DFT results

1. Al2MgSiO6 in P-3m1, In_Mg defect, substitution level 1/4: MACE-MPA-0+D3(BJ) (machine-learned potential) substitution energy E_sub 2.9 eV
2. TaWMo2Se8 in Pmm2: PBE+D3(BJ) (remark: doubtful) DOS within ~0.4 eV of E_F 0.273 states/eV per atom
3. Ge5Si7 in Cm, neutral Vac_Ge defect (site 2 of 5), 24 atoms/cell: PBE computed energy gap between occupied and unoccupied states 0.000 eV
4. GaAlO3 in R-3, (0001) surface, 4.5 Å film: PBE+D3 electron affinity (EA) 3.2 eV